* a free-standing (110) film of 8 cation layers cut from polar orthorhombic (Pmn21) HfO2, indexed on a 3.4 × 5.1 × 3.8 Å cell, bare: r2SCAN+rVV10 (remark: not checked against measurements; the k-mesh can miss a band edge) EA (bulk band edge, mean of both faces) 2.91 eV
* unsupported 8-cation-layer Hf$_{0.5}$Zr$_{0.5}$O$_{2}$ (001) slab cleaved from the monoclinic P21/c phase, alternate-plane Hf/Zr ordering, with in-plane lattice relaxation, areas of the bulk-truncated slab, bare surfaces: one-shot HSE06 on r2SCAN+rVV10 orbitals and geometries (remark: not checked against measurements; the k-mesh can miss a band edge) electron affinity (E$_{vac}$ − bulk E$_{C}$), higher-E$_{vac}$ face 3.17 eV, bulk-referenced electron affinity (lower-vacuum-level side) 2.99 eV
* isolated slab with 5 metal-atom layers built from bulk ferroelectric Pca21 ZrO$_{2}$ in the (111) orientation, polar axis [001], H$_{2}$O-covered surfaces (1 H$_{2}$O/46 Å² each): r2SCAN+rVV10 (remark: not checked against measurements; it may have no barrier to the lower form; sensitive to the arrangement of H; only metastable; the k-mesh can miss a band edge) EA (bulk band edge, positive polar face) 2.07 eV, E$_{vac}$ − E$_{CBM}$(bulk) at the negative polar face 3.62 eV